Crystal  Case  Method  Remark  Passivation reaction energy (negative if exothermic) exchanging atoms with graphite and H2 molecules (Fermi level at mid-gap of Si) [eV]  Passivation reaction energy (negative if exothermic) from CH4, releasing 1/2 H2 (Fermi level at mid-gap of Si) [eV]
N dangling bond (backed by two Si) with added CH3 near the interface of nitrided SiO2 on Si(001)  2.0 Å into the a-SiO2 from interface 2  HISS  one site in one model; the site was built around H, so may be tight; a lower structure may be missing; not checked against measurements  -1.07  0.38